According to r²SCAN, a neutral yttrium-site vacancy (next to 3 In, 3 Sn and 2 Y) in Y$_{10}$In$_{3}$Sn$_{3}$ in P$\bar{6}$2m (32-atom supercell) has an average displacement of first-nearest-neighbor atoms away from the defect site of -0.041 Å and a largest host-atom relaxation distance of 0.183 Å.
According to vdW-DF3-opt2, Hf$_{4}$AuZnC$_{2}$ in P$\bar{6}$m2 has a mean density of states in a window of roughly ±0.2 eV centred on E$_{F}$ of 0.615 states/eV per atom.
At the HSE level, the (11-20) surface of LuTlS2 in R-3m (7.7 Å film) shows a computed energy gap of 2.43 eV.
According to GGA-PBEsol, ScSnTe in P4/nmm has a stiffness matrix element C33 of 118.1 GPa, a stiffness matrix element C44 of 27.25 GPa, a Poisson's ratio ν$_{H}$ in the Hill approximation of 0.257, a polycrystalline longitudinal sound velocity of 4.253 km s⁻¹, a S-wave velocity of the polycrystalline material of 2.432 km s⁻¹ and a Debye characteristic temperature from elastic data of 278.1 K.